Computed values

monoclinic TaNbSe3 (P21/m), -3% uniaxial strain along [010] | PET-OMAD-S (machine-learned potential) | energy difference ΔE with respect to the unstrained lattice: 5.991 meV per atom | σ (uniaxial, tension positive): -3.349 GPa
tetragonal ThRu2Ga2 (I4/mmm) | PET-OMat-S (machine-learned potential) | incompressibility: 137 GPa